Simulation summary

| Formula | Symmetry | Case | Functional | Remark | Result |
|---|---|---|---|---|---|
| δ-tantalum nitride | #225 | - | DFT-PBEsol | - | D(E) averaged from about 0.2 eV below to about 0.2 eV above EF 0.402 states/eV per atom |
| Hf4SSe6Te | P3m1 | - | PBE+D3(BJ) | - | D(E) averaged from about 0.4 eV below to about 0.4 eV above EF 0.138 states/eV per atom |
| MgZn3O4 | Pmm2 | +0.75% biaxial strain in the (001) plane | SCAN | - | elastic strain energy 0.730 meV/atom; mean in-plane stress σ∥ (positive = tensile) 0.985 GPa |
| SnPtS4 | P2/m | - | PBE+D3(BJ) | doubtful | mean high-frequency relative permittivity 12.44; static refractive index n(0) averaged over directions 3.527 |
| AuInO₂ | #99 | - | SevenNet-l3i5 (machine-learned potential) | doubtful: it includes the strain energy of another functional's geometry | ΔEf -0.26 eV per atom |
| ordered Cd₀.₅Zn₀.₅Te | #156 | - | Stillinger-Weber (force field) | without LO-TO splitting | highest-frequency Γ mode without LO–TO splitting 265 cm⁻¹ |
| AgWO3 | Pm-3m | - | DFT-PBEsol | - | ν_VRH 0.387; isotropic aggregate VP 5.793 km s⁻¹; polycrystalline shear wave velocity 2.491 km s⁻¹; Debye temperature ΘD from the average sound velocity 367.9 K |
| ordered SrCuSi₀.₅Ge₀.₅ | #25 | - | DFT-r2SCAN | - | D(E) averaged from about 0.2 eV below to about 0.2 eV above EF 0.535 states/eV per atom |